DFT results

crystal & space group & system & functional & result \\
\hline
monoclinic ordered InTe0.5Se0.5 & #8 & free-standing 2D crystal, thickness 1 layer & r²SCAN+D3(BJ) & energy of cleavage 0.33 J m⁻² \\
trigonal Zn6TeS5 & #157 & - & Stillinger-Weber (force field) & shear sound speed (polycrystalline) 2.553 km s⁻¹; Debye temperature from elastic constants 307.4 K \\